DFT results

With PET-OMAD-S (machine-learned potential), we obtain for AgZn4As3 (R-3m) a second-order elastic constant C44 of 8.76 GPa, a ν_VRH of 0.395, a longitudinal wave velocity of the polycrystalline aggregate of 3.593 km/s, a transverse wave speed cT in a polycrystalline solid of 1.494 km/s and a Debye characteristic temperature from elastic data of 190.1 K.

Calculations on ZnB2GeO6 (R-3) with MACE-MPA-0 (machine-learned potential) yield a second-order elastic constant C44 of 46.98 GPa, a ν_VRH of 0.288, a longitudinal wave velocity of the polycrystalline aggregate of 7.555 km/s, a transverse wave speed cT in a polycrystalline solid of 4.120 km/s and a Debye characteristic temperature from elastic data of 655.2 K.

With MACE-MPA-0+D3(BJ) (machine-learned potential), we obtain for MgSn5O6 (P4mm) a second-order elastic constant C44 of 10.87 GPa and a ν_VRH of 0.332.

With LDA, we obtain for GaBiSe2 (R-3m) a second-order elastic constant C44 of 50.69 GPa, a ν_VRH of 0.228, a longitudinal wave velocity of the polycrystalline aggregate of 3.571 km/s, a transverse wave speed cT in a polycrystalline solid of 2.121 km/s and a Debye characteristic temperature from elastic data of 238.5 K.

Calculations on MgAl2P2 (P63/mmc) with PET-OMAD-S (machine-learned potential) yield a second-order elastic constant C44 of 27.92 GPa, a ν_VRH of 0.269, a longitudinal wave velocity of the polycrystalline aggregate of 7.138 km/s, a transverse wave speed cT in a polycrystalline solid of 4.014 km/s and a Debye characteristic temperature from elastic data of 495.4 K.

With MACE-MPA-0 (machine-learned potential), we obtain for BaOsPtO6 (P-31c) a second-order elastic constant C44 of 28.99 GPa, a ν_VRH of 0.342, a longitudinal wave velocity of the polycrystalline aggregate of 4.356 km/s, a transverse wave speed cT in a polycrystalline solid of 2.134 km/s and a Debye characteristic temperature from elastic data of 283.9 K.

Calculations on Mn3Co5Pt2 (P3m1) with PET-OMat-S (machine-learned potential) yield a second-order elastic constant C44 of 89.34 GPa, a ν_VRH of 0.267, a longitudinal wave velocity of the polycrystalline aggregate of 5.312 km/s, a transverse wave speed cT in a polycrystalline solid of 2.996 km/s and a Debye characteristic temperature from elastic data of 435.1 K.

With MACE-MPA-0 (machine-learned potential), we obtain for Sr4MgO5 (I4/m) a second-order elastic constant C44 of 56.44 GPa, a ν_VRH of 0.224, a longitudinal wave velocity of the polycrystalline aggregate of 5.905 km/s, a transverse wave speed cT in a polycrystalline solid of 3.522 km/s and a Debye characteristic temperature from elastic data of 459.4 K.

With MACE-MPA-0 (machine-learned potential), we obtain for VRh2Ga (I4/mmm) a second-order elastic constant C44 of 82.88 GPa, a ν_VRH of 0.323, a longitudinal wave velocity of the polycrystalline aggregate of 5.569 km/s, a transverse wave speed cT in a polycrystalline solid of 2.846 km/s and a Debye characteristic temperature from elastic data of 395.6 K.

With PET-OMat-S (machine-learned potential), we obtain for Ba3GeS4 (P4/mmm) a second-order elastic constant C44 of 17.01 GPa, a ν_VRH of 0.263, a longitudinal wave velocity of the polycrystalline aggregate of 4.215 km/s, a transverse wave speed cT in a polycrystalline solid of 2.389 km/s and a Debye characteristic temperature from elastic data of 251.8 K.

With PET-MAD-S 1.6 (machine-learned potential), we obtain for CdTiWO6 (P-31c) a second-order elastic constant C44 of 39.73 GPa, a ν_VRH of 0.323, a longitudinal wave velocity of the polycrystalline aggregate of 5.514 km/s, a transverse wave speed cT in a polycrystalline solid of 2.818 km/s and a Debye characteristic temperature from elastic data of 409.8 K.

Calculations on Fe3Pt12Cu (P4/mmm) with SevenNet-0 (machine-learned potential) (remark: not the ground state) yield a second-order elastic constant C44 of 76.88 GPa, a ν_VRH of 0.394, a longitudinal wave velocity of the polycrystalline aggregate of 4.154 km/s, a transverse wave speed cT in a polycrystalline solid of 1.738 km/s and a Debye characteristic temperature from elastic data of 239.3 K.